{"compound": "ErMn2Ge2", "space_group": "I4/mmm", "system": "(100) surface, 5.8 Å film", "method": "PBEsol", "mean NN distance [Å]": 2.490, "height difference between the highest and lowest nuclei in the film [Å]": 4.065, "closest atom–atom distance [Å]": 2.339}
{"compound": "monoclinic Fe10Si", "space_group": "C2/m, #12", "system": "(100) surface plane, slab thickness = 9.9 Å", "method": "r2SCAN", "mean NN distance [Å]": 2.415, "height difference between the highest and lowest nuclei in the film [Å]": 9.650, "closest atom–atom distance [Å]": 2.341}
{"compound": "monoclinic Al2CuISe3", "space_group": "Cm, #8", "system": "(010) surface plane, slab thickness = 7.8 Å", "method": "r2SCAN", "mean NN distance [Å]": 2.354, "height difference between the highest and lowest nuclei in the film [Å]": 6.586, "closest atom–atom distance [Å]": 2.257}
{"compound": "hexagonal BiIrY", "space_group": "P-62m, #189", "system": "(10-10) surface plane, slab thickness = 19.7 Å", "method": "r2SCAN", "mean NN distance [Å]": 2.850, "height difference between the highest and lowest nuclei in the film [Å]": 18.02, "closest atom–atom distance [Å]": 2.709}
{"compound": "rhombohedral CuInSn", "space_group": "R-3m, #166", "system": "(11-20) surface plane, slab thickness = 6.7 Å", "method": "r2SCAN", "mean NN distance [Å]": 2.694, "height difference between the highest and lowest nuclei in the film [Å]": 4.715, "closest atom–atom distance [Å]": 2.633}
{"compound": "orthorhombic Ge4MoTi", "space_group": "F222, #22", "system": "(110) surface plane, slab thickness = 8.5 Å", "method": "r2SCAN", "mean NN distance [Å]": 2.551, "height difference between the highest and lowest nuclei in the film [Å]": 7.977, "closest atom–atom distance [Å]": 2.513}
{"compound": "orthorhombic Au2Rb2SeTe", "space_group": "Amm2, #38", "system": "(010) surface plane, slab thickness = 3.5 Å", "method": "HSE06", "mean NN distance [Å]": 2.808, "height difference between the highest and lowest nuclei in the film [Å]": 0.000, "closest atom–atom distance [Å]": 2.454}
{"compound": "Mn6MoTi5", "system": "(001) film, film thickness ~12 Å, {110}-oriented with respect to the parent cubic axes, Zr in place of the outermost Ti", "method": "PBEsol", "mean NN distance [Å]": 2.518, "geometric thickness (center to center of the outermost atoms) [Å]": 11.02, "nearest-neighbor distance between a substituted site and the rest of the film [Å]": 2.579}
{"compound": "tetragonal NiRuSc2", "space_group": "P4/mmm, #123", "system": "(110) surface plane, slab thickness = 6.7 Å", "method": "r2SCAN", "mean NN distance [Å]": 2.674, "height difference between the highest and lowest nuclei in the film [Å]": 4.533, "closest atom–atom distance [Å]": 2.593}
{"compound": "cubic AgSbSn", "space_group": "F-43m, #216", "system": "(110) surface plane, slab thickness = 7.1 Å", "method": "r2SCAN", "mean NN distance [Å]": 2.814, "height difference between the highest and lowest nuclei in the film [Å]": 4.971, "closest atom–atom distance [Å]": 2.769}
{"compound": "KAsF6", "space_group": "C2/m", "system": "(001) surface, 8.4 Å film", "method": "HSE06", "mean NN distance [Å]": 1.854, "height difference between the highest and lowest nuclei in the film [Å]": 6.308, "closest atom–atom distance [Å]": 1.717}
{"compound": "Nb5Ru6Pt", "space_group": "Immm", "system": "(001) surface, 19.0 Å film", "method": "r2SCAN", "mean NN distance [Å]": 2.623, "height difference between the highest and lowest nuclei in the film [Å]": 17.53, "closest atom–atom distance [Å]": 2.472}